DFT results

I1 Na1 O3(100) (Pnma, no. 62), 12.8 Å slab
functional: DFT (LDA)
calculated E_g (direct): 3.359 eV

Mo1 Se1 Te3 W1 (Pmn21, no. 31)
functional: hybrid DFT (HSE06)
calculated E_g (direct): 1.300 eV
hole effective mass m_h* harmonically averaged over directions: 1.305 m₀